Tl4S3 (space group P21/c), (010) surface, ending in half a plane of Tl over S, from the bulk band edges by r2SCAN+rVV10 → ionization potential 4.62 eV
monoclinic VInZnF6(10-1) surface (space group C2), F-terminated, with ZnInVF4 beneath by r2SCAN+U → filled surface states above valence top 0.20 eV, tensile surface stress averaged over directions 0.0 N/m
cubic Ga7InAs8(100) surface (space group F-43m), terminated by half a plane of Ga, with 4 As beneath by r²SCAN → tensile surface stress averaged over directions 0.1 N/m
SrAl2Si2 (space group P-3m1), neutral Sr vacancy, Sr-rich by r²SCAN → unrelaxed formation energy 3.70 eV
orthorhombic TaLi2O3(001) surface (space group Immm), Li-terminated, with O beneath by r²SCAN → surface energy 1.05 J/m²
orthorhombic C19H20O (space group Cmc21), V_H defect, site 8b at 0.09 0.03 0.13, in equilibrium with the phases into which the crystal would decompose by r2SCAN+rVV10 with HSE06 band edges → formation energy with Fermi level at valence band top (charge +1) 0.37 eV, formation energy with Fermi level at valence band top (charge 0) 1.44 eV, formation energy with Fermi level at valence band top (charge -1) 5.08 eV
tetragonal SnInMg2Ba(100) surface (space group P4/nmm), SnInMg2Ba-terminated, with SnInMg2Ba beneath by r²SCAN → tensile surface stress averaged over directions 0.8 N/m
AgZnPO4 (space group P21/c), Ag on Zn's site by DD-RSH-CAM (remark: further charges may be stable) → transition level above valence band (0/-1) 2.60 eV, transition level below conduction band (0/-1) 3.41 eV
monoclinic CoCa5O6(111) surface (space group C2/m), Ca2O2-terminated, with CaCoO2 beneath by r2SCAN+U → theoretical gap at face 2.70 eV
AgMg2InTe4 (space group I-42m), (101) surface, ending in half a plane of Ag over Te, from the bulk band edges by HSE06 → ionization potential 5.87 eV
Ca2B6O11 (space group P21/c), O vacancy, site 4e at 0.07 0.2 0.15 by r2SCAN with HSE06 band edges (remark: further charges may be stable) → transition level above valence band (+2/0) 3.75 eV, transition level below conduction band (+2/0) 3.77 eV
Tb3CuSiSe7 (space group P6_3, No. 173), Cu on the Tb site by r2SCAN with HSE06 band edges (remark: further charges may be stable) → unpaired electrons outside 4f shells (charge 0) 0.00, unpaired electrons outside 4f shells (charge -1) 1, unpaired electrons outside 4f shells (charge -2) 0.00
ZnSiSb2 (space group I-42d), Sb on Si's site by r2SCAN+rVV10 with HSE06 band edges (remark: further charges may be stable) → zero phonon line (hole capture at charge 0) 0.76 eV, relaxation energy (hole capture at charge 0) 0.12 eV, mean phonon energy (hole capture at charge 0) 17 meV, lower bound on the Huang Rhys factor (hole capture at charge 0) 7.1, classical barrier to nonradiative capture (hole capture at charge 0) 0.83 eV, emission peak if radiative (hole capture at charge 0) 0.64 eV
monoclinic HfO2, Zr_Hf–V_Hf complex by PBE0 (remark: the host may rearrange around Zr_Hf–v_Hf(0); the host may rearrange around Zr_Hf–v_Hf(-1)) → transition level above valence band (0/-1) 2.31 eV
triclinic AuAg3F12 (space group P-1) by r²SCAN → states at Fermi level with spin-orbit coupling 0.07 per eV per atom
triclinic MoPr2B2O9 (space group P-1), Mo_i defect by HSE06 (remark: 4f levels left out) → transition level above valence band (+1/0) 2.88 eV, transition level below conduction band (+1/0) 1.85 eV, transition level above valence band (0/-1) 4.05 eV, transition level below conduction band (0/-1) 0.69 eV, transition level above valence band (-1/-2) 4.41 eV, transition level below conduction band (-1/-2) 0.32 eV
Pb0.25Mn0.75Se (space group Fm-3m), random alloy by HSE06 → theoretical band gap 1.54 eV
cubic Al2Ta3C(100) surface (space group P4132), terminated by half a plane of TaC, with Al beneath by r²SCAN → work function 4.03 eV
monoclinic Sn2MgF6(001) surface (space group P21/c), Sn-terminated, with F beneath, from the bulk band edges by r²SCAN → electron affinity 2.27 eV
cubic Zn3CdS4 (space group P-43m), V_S defect by DD-RSH-CAM → transition level above valence band (+2/0) 1.85 eV, transition level below conduction band (+2/0) 1.75 eV, transition level above valence band (0/-1) 3.44 eV, transition level below conduction band (0/-1) 0.16 eV, transition level above valence band (-1/-2) 3.59 eV, transition level below conduction band (-1/-2) 0.01 eV
monoclinic C4H4CaO6 (space group C2/c), V_O defect, site 8f at 0.1 0.46 0.8 by DD-RSH-CAM → transition level above valence band (+2/0) 2.81 eV, transition level below conduction band (+2/0) 6.29 eV
monoclinic Ti3O3N2 (space group Cm), Al_Ti defect, site 2a at 0 0 0 by r2SCAN with HSE06 band edges (remark: further charges may be stable) → emission width at 300 K (electron capture at charge 0) 0.57 eV
monoclinic Ga2Cu2Te3S(110) surface (space group C2), Cu-terminated, with Te beneath, from the bulk band edges by HSE06 → ionization potential 5.33 eV
LaMo2SbO9 (space group C2/c), (10-1) surface, ending in Sb over half a plane of O, O, O, Mo, half a plane of O and MoO, from the bulk band edges by r²SCAN → ionization potential 6.96 eV
zinc blende MgSe, self-trapped hole polaron by r2SCAN+rVV10 → trapping energy 0.11 eV, level above valence band 0.68 eV, distortion energy 0.57 eV
Rb2Cu2TiS4 (space group P42/mcm), Mg on Cu's site by HSE06 (remark: further charges may be stable) → transition level above valence band (+1/0) 1.71 eV, transition level below conduction band (+1/0) 0.92 eV, transition level above valence band (0/-1) 2.25 eV, transition level below conduction band (0/-1) 0.39 eV
LiGaGe (space group P63mc), (10-10) surface, ending in GaGe over GaGe by r²SCAN → work function 5.02 eV
tetragonal MgAs2 (space group I4122), As_Mg–Mg_As double antisite, charge: 0 by r²SCAN → energy to exchange two nearby atoms 2.66 eV
rhombohedral Sr7ZrB6O18 (space group R-3), V_O defect, site 18f at 0.01 0.74 0.8 by r2SCAN with HSE06 band edges → unpaired electrons (charge +2) 0.00, unpaired electrons (charge +1) 1, unpaired electrons (charge 0) 0.00, unpaired electrons (charge -1) 1
Rh2Al9 (space group P21/c), (111) surface, ending in Al over Al and 2 Al by r²SCAN → outer atoms move out from slab middle (Al) -0.03 Å
δ-Cr(110) surface, terminated by half a plane of Cr, with Cr beneath by r²SCAN → mean surface energy 3.88 J/m², mean tensile surface stress averaged over directions 2.1 N/m [measured: Cr (Im-3m): mean surface energy = 2.3 J/m² (solid at melting point)]
tetragonal Zr3HfO8 (space group I-42m), small electron polaron by r²SCAN → trapping energy 0.31 eV, level below conduction band 1.25 eV, distortion energy 0.94 eV